Computed values

| crystal | symmetry | case | theory | remark | harmonic vibrational frequency (64-site supercell, single k-point) [cm^-1] |
|---|---|---|---|---|---|
| zinc-blende InP | F-43m | P on In's site next to a vacancy of In, charge -1, Cs symmetry, local vibrational mode: the highest of 10 found about its light atoms, mainly a stretch of P-P | RPBE at r2SCAN's lattice | further local modes may be missing | 410 |